Computed values

Q: What does transition-state theory on r2SCAN+rVV10 (no better than guessing on published processes) give for the initial uptake of MoCl5 after the inhibitor acetylacetone (enol) (100 Pa; a full layer wherever it stays) on bare TiN(100) versus amorphous SiO2 with 4.1 OH per nm² (precursor at 10 Pa) (remark: this method missed its lab check on sticking probabilities; first steps on ideal surfaces, not a film's selectivity; one patch of a glass that a learned potential made; the slab has a lower form; this approach missed its lab check on selectivity; uptake on SiO2 may be too low; uptake on TiN(100) may be too high)?
A: The log10 of the uptake rate on TiN(100) over that on SiO2 (250 °C) is 1.0 and the log10 of the uptake rate on TiN(100) over that on SiO2 (400 °C) is 1.8.